First-principles data

SCAN+rVV10 run on beta-lead(IV) oxide, -0.5% biaxial strain in the (110) plane finished: elastic strain energy = 1.342 meV atom⁻¹, mean in-plane stress σ_∥ (positive = tensile) = -2.056 GPa
MACE-MPA-0 (machine-learned potential) run on PdSnTe3Se [P3m1], -0.75% biaxial strain in the (0001) plane finished: elastic strain energy = 0.655 meV atom⁻¹, mean in-plane stress σ_∥ (positive = tensile) = -0.532 GPa
r²SCAN+rVV10+SOC run on HfZrSe2Te2 [P2/m], +3% uniaxial strain along [100] finished: elastic strain energy = 2.241 meV atom⁻¹, applied uniaxial stress (σ > 0 for tension) = 0.781 GPa
r2SCAN run on ZrAl3-type InPd3 [I4/mmm], +1% biaxial strain in the (001) plane, other dimensions held finished: elastic strain energy = 3.218 meV atom⁻¹, mean in-plane stress σ_∥ (positive = tensile) = 3.166 GPa
MACE-MPA-0+D3(BJ) (machine-learned potential) run on CdAl2SnO6 [P-3m1], -2% biaxial strain in the (0001) plane finished: elastic strain energy = 6.001 meV atom⁻¹, mean in-plane stress σ_∥ (positive = tensile) = -4.568 GPa
PBEsol run on BiCu6SbSe8 [Amm2], +1.2% biaxial strain in the (001) plane finished: elastic strain energy = 1.027 meV atom⁻¹, mean in-plane stress σ_∥ (positive = tensile) = 0.596 GPa
MACE-MPA-0 (machine-learned potential) run on CuSnBaSe3 [P21/m], -1% biaxial strain in the (010) plane finished: elastic strain energy = 1.030 meV atom⁻¹, mean in-plane stress σ_∥ (positive = tensile) = -0.590 GPa
r2SCAN run on Pb3SnSeTe2S [Pmm2], -0.8% biaxial strain in the (001) plane (remark: doubtful: the cell may not be fully relaxed) finished: elastic strain energy = 1.509 meV atom⁻¹
rev-vdW-DF2 run on γ-InSe [R3m], +1.2% biaxial strain in the (10-10) plane finished: elastic strain energy = 1.211 meV atom⁻¹, mean in-plane stress σ_∥ (positive = tensile) = 0.554 GPa
MACE-MPA-0 (machine-learned potential) run on Al2Cu3Co3 [Amm2], -0.75% biaxial strain in the (001) plane finished: elastic strain energy = 1.028 meV atom⁻¹, mean in-plane stress σ_∥ (positive = tensile) = -1.891 GPa
rev-vdW-DF2 run on Ag2TeCl6 [R-3], -0.5% biaxial strain in the (11-20) plane finished: elastic strain energy = 0.156 meV atom⁻¹, mean in-plane stress σ_∥ (positive = tensile) = -0.129 GPa
SevenNet-l3i5 (machine-learned potential) run on InFe2Y2 [Cmmm], +0.8% biaxial strain in the (010) plane finished: elastic strain energy = 0.740 meV atom⁻¹, mean in-plane stress σ_∥ (positive = tensile) = 0.700 GPa
PET-OMat-S (machine-learned potential) run on TaRuCoGa [F-43m], +2% biaxial strain in the (111) plane finished: elastic strain energy = 13.23 meV atom⁻¹, mean in-plane stress σ_∥ (positive = tensile) = 7.268 GPa
SevenNet-l3i5 (machine-learned potential) run on Zr5S4 [I4/m], +0.75% biaxial strain in the (001) plane finished: elastic strain energy = 1.244 meV atom⁻¹, mean in-plane stress σ_∥ (positive = tensile) = 1.241 GPa
MEAM (force field) run on ZrCu [Cm], -3% uniaxial strain along [001] finished: elastic strain energy = 7.782 meV atom⁻¹, applied uniaxial stress (σ > 0 for tension) = -4.883 GPa
MACE-MPA-0 (machine-learned potential) run on zircon-type hafnium orthosilicate, -1% uniaxial strain along [001] finished: elastic strain energy = 1.427 meV atom⁻¹, applied uniaxial stress (σ > 0 for tension) = -4.173 GPa
MACE-MPA-0 (machine-learned potential) run on MgAu3 [I4/mmm], +1% uniaxial strain along [001] finished: elastic strain energy = 0.311 meV atom⁻¹, applied uniaxial stress (σ > 0 for tension) = 0.569 GPa
PET-OMAD-S (machine-learned potential) run on Cs2NaZnF6 [Fm-3m], +1% biaxial strain in the (111) plane, other dimensions held finished: elastic strain energy = 0.857 meV atom⁻¹, mean in-plane stress σ_∥ (positive = tensile) = 0.844 GPa
MACE-MPA-0 (machine-learned potential) run on indium orthoniobate [P2/c], -1.6% uniaxial strain along [100] finished: elastic strain energy = 1.321 meV atom⁻¹, applied uniaxial stress (σ > 0 for tension) = -2.062 GPa
SevenNet-0 (machine-learned potential) run on VTi3O8 [Immm], +1.5% biaxial strain in the (100) plane finished: elastic strain energy = 2.626 meV atom⁻¹, mean in-plane stress σ_∥ (positive = tensile) = 2.913 GPa
PBEsol run on monoclinic aluminium niobate, +1.5% uniaxial strain along [010], other dimensions held finished: elastic strain energy = 2.733 meV atom⁻¹, applied uniaxial stress (σ > 0 for tension) = 4.881 GPa
r2SCAN run on MgLi2Br4 [Cmmm], -0.8% uniaxial strain along [010] finished: elastic strain energy = 0.142 meV atom⁻¹, applied uniaxial stress (σ > 0 for tension) = -0.251 GPa
PET-OMat-S+D3(BJ) (machine-learned potential) run on C2H12Ga2N2 [P21/c], +2.25% shear strain between [001] and [010] finished: elastic strain energy = 0.155 meV atom⁻¹, shear stress = 0.201 GPa
PET-OMAD-S+D3(BJ) (machine-learned potential) run on Zn5MgS6 [C222], -1% uniaxial strain along [001] finished: elastic strain energy = 0.261 meV atom⁻¹, applied uniaxial stress (σ > 0 for tension) = -0.449 GPa